First-principles data

Within a learned potential, harmonic, on a structure that the potential relaxed and DFT didn't, Ba2AuCdPb6 (Cm) (element: Ba) is found to have a lowest optical phonon at Γ (negative if imaginary) by a learned potential of 17 cm⁻¹, a highest phonon at Γ without the LO shift by a learned potential of 139 cm⁻¹, a lowest phonon among the waves that double the cell (negative if imaginary) by a learned potential of 12 cm⁻¹, a most imaginary phonon (negative, or 0 if there is none) by a learned potential of 0 cm⁻¹, a top of the phonon spectrum by a learned potential of 142 cm⁻¹ and a mean phonon frequency by a learned potential of 68 cm⁻¹. Within r²SCAN, Si2O3Te (Ima2) is found to have a volume of 21.0 Å³ per atom. Within r2SCAN+rVV10, NdAgSb2 (P4/nmm) is found to have a density of 8.11 g/cm³, an energy above competing phases of -68 meV/atom and a states at Fermi level of 0.21 per eV per atom. Within HSE06, CuAlSi2P4 (Pmn21) is found to have a calculated band gap of 1.26 eV. CaNi3Ga2 (P6/mmm) was studied in r²SCAN, where its formation energy equals -0.46 eV per atom. Nb4Ni4Si7 (I4/mmm) was studied in r²SCAN, where its density equals 6.80 g/cm³, its energy above competing phases equals -9 meV/atom, its cohesive energy equals 5.79 eV/atom and its states at Fermi level equals 0.43 per eV per atom. Within r²SCAN, ZrPtSn (F-43m) (temperature: 300) is found to have a lattice thermal conductivity in its best direction at 300 K by the Boltzmann equation in r2SCAN of 16.53 W/(m K), a lattice thermal conductivity in its worst direction at 300 K by the Boltzmann equation in r2SCAN of 16.53 W/(m K), a ratio of the best direction's lattice thermal conductivity to the worst's at 300 K by the Boltzmann equation in r2SCAN of 1.00, a mean lattice thermal conductivity with one isotope of each element at 300 K by the Boltzmann equation in r2SCAN of 17.41 W/(m K), a mean width of the phonons, as a share of their frequency, at 300 K by the Boltzmann equation in r2SCAN of 0.4 % and a share of the lattice thermal conductivity that is tunnelling between modes at 300 K by the Boltzmann equation in r2SCAN of 0.0 %. Within r²SCAN, rock salt zinc monoxide (Fm-3m) is found to have a magnetic moment of 0.00 μB per atom. In experiments on ZnO (P63mc), the saturation moment per atom is 0.0045 μB (298 K, defect-induced magnetism, 480 nm thick film, maximum versus thickness; bulk is diamagnetic, SQUID magnetometry). Hf4CN2S2 (P-3m1) was studied in r2SCAN+rVV10, where its calculated band gap equals 0.00 eV. Within Boltzmann equation in r2SCAN, Lu2O3 (lutetium sesquioxide) (R-3c) (temperature: 300) is found to have a mean lattice thermal conductivity in r2SCAN at 300 K of 15.14 W/(m K). In the lab, Lu2O3 (bixbyite, Ia-3) shows a thermal conductivity of 12.6 W/(m K). ferroelectric lithium metatantalate was studied in r²SCAN, where its density equals 7.45 g/cm³, its energy above competing phases equals -38 meV/atom and its cohesive energy equals 6.56 eV/atom. As measured, it has a density of 7450 kg/m³, or 7.45 g/cm³ (single crystal, trigonal 3m). Within PBEsol, Sr2Hf(CN2)4 (Pmna) is found to have a volume of 16.2 Å³ per atom. Within r²SCAN, Pd3Se8 (R-3) is found to have a width of the hyperbolic range of photon energy of 0.00 eV, a chroma C* of 4, a lightness L* of 70, a redness a* of 0.00, a yellowness b* of 4 and a least plasma energy over polarisations of 2.78 eV. YSc2Zr2Si3 (Cmcm) was studied in r²SCAN, where its spin polarisation of the current, negative for the minority spin equals 0.0 %, its lowest plasma frequency of any direction equals 1.48 eV, its highest plasma frequency of any direction equals 2.31 eV, its resistivity times mean free path equals 30.6 10⁻¹⁶ Ω m², its resistivity times mean free path, along the best axis equals 24.5 10⁻¹⁶ Ω m² and its resistivity times mean free path, along the worst axis equals 55.4 10⁻¹⁶ Ω m². Within a calculation of effective masses (r2SCAN on HSE06's structure, without spin-orbit coupling), NaBeP (P63/mmc) is found to have a hole mass in the lightest direction of 0.40 mₑ, a hole mass in the heaviest direction of 8.63 mₑ, a holes' distance to the next band at their edge of 0.00 eV, an electrons' least distance to the next band, among the states near their edge of 0.40 eV, a holes' least distance to the next band, among the states near their edge of 0.00 eV and a mean mass of the heavier carrier in r2SCAN of 0.62 mₑ. KBH4 (potassium tetrahydridoborate) (P3m1) was studied in the Bethe-Salpeter equation (on r2SCAN's bands), where its binding energy of the lowest singlet exciton by the Bethe-Salpeter equation equals 1.501 eV, its height of the first bright exciton above the lowest singlet equals 0.000 meV, its total oscillator strength of the first bright exciton equals 12.12 per nm³, its best-polarised oscillator strength of the first bright exciton equals 18.2 per nm³ and its height of the lowest singlet exciton above the lowest triplet equals 497.7 meV.